[PBE+D3(BJ)] BiSbBr6 (R3, #146), two-dimensional crystal, thickness of 3 layers: conduction band minimum below the vacuum level = 4.2 eV
[r²SCAN] TiNi5 (F-43m), neutral Ni vacancy (6-fold site), 24-atom cell (remark: doubtful): near-Fermi-level density of states (DOS, window half-width ≈ 0.4 eV) = 1.118 states/eV per atom